According to PBEsol, NiCoIr2Al3Sc (#8) has a calculated band gap of 0.00 eV.
At the HSE06 level, IrCrHf2 (#123) shows an elastic constant C13 of 108.9 GPa, an elastic constant C33 of 293.5 GPa, an elastic constant C44 of 100.8 GPa, a largest spin moment on one atom of 2.125 μB, a Poisson's ratio (Hill average) of 0.272 and a longitudinal speed of sound in a polycrystal of 4.397 km/s.
At the PBEsol level, neutral antisite Cr on the Mn sublattice (CrMn) in GaCr3Mn2S8 (#166) (calculated in a cell of 28 atoms) shows a mean outward shift of the defect site's first shell of neighbours of -0.011 Å and a largest shift of a host atom of 0.013 Å.
At the PBEsol level, neutral antisite Ti on the W sublattice (TiW) (next to 8 W) in W3Ti (#225) (32-site supercell, μ_W at the W-rich limit) shows a formation energy of 0.93 eV.
At the HSE06 level, Ga2NiLu (#63) shows a density of states within about 0.4 eV of the Fermi level of 0.304 states/eV per atom.
At the PBEsol+DMFT level, Nb substituting for Zr (next to 6 S) in Zr2Sn3S7Se3 (P1) (1 in 4) shows a largest lasting moment of a d shell in the paramagnet of 0.552 μB and a largest instantaneous moment of a d shell of 1.671 μB.
At the r²SCAN level, a thin film exposing the (100) face of InAg5Au4 (slab thickness of about 7 Å, indexed in the ordered cell, Ag atoms nearest the surface replaced with Li) (remark: doubtful) shows a work function of 3.61 eV.
At the WC level, a neutral vacant La site (VLa) in Cu4LaAsP2 (#129) (32-atom supercell, referenced to the pure elements) (remark: doubtful: it includes the strain energy of another functional's geometry) shows a formation energy of 4.30 eV.
According to HSE06, Ga2HgS2Se2 (#1) has a calculated widest gap near the Fermi level of 2.162 eV and a calculated gap between filled and empty levels of 2.162 eV.
According to WC, CoLaSb2 (#129) has a density of states within about 0.2 eV of the Fermi level of 0.618 states/eV per atom, a spin polarisation near the Fermi level of 0.98 % and a largest spin moment on one atom of 0.922 μB.
According to r²SCAN, InLiSe2 (#166) has a formation energy of -0.99 eV/atom.
According to TM, a two-dimensional (2D) nanosheet of ordered ZrS0.5SeTe0.5 (#8) (layer number N = 1) (remark: doubtful) has an ionization potential of 5.12 eV.